DFT results

crystal & symmetry & case & method & remark & calculated band gap E$_{g}$ [eV] & lab value \\
\hline
VFeCoGe & F$\bar{4}$3m & uniaxial strain ε = -0.75% along [111] & LAK & doubtful & 0.00 & - \\
ScSbSeTe$_{2}$ & P2$_{1}$/m & - & r2SCAN0 & - & 1.96 & - \\
Mg3P2 & P-3m1 & -0.5% biaxial strain in the (0001) plane & PBE0@PBE & - & 2.49 & unstrained Mg3P2 (Ia-3): band gap = 1.6 eV (approximate value) \\
antifluorite potassium selenide & - & - & TASK & - & 4.71 & - \\